LaCu2Sn3 [P6/mmm, no. 191] by LDA (remark: doubtful) -> density of states within about 0.2 eV of the Fermi level 0.402 states/eV per atom
ZrTi3Pd2 [Amm2] by EAM (force field) -> volume 18.0 Å³ per atom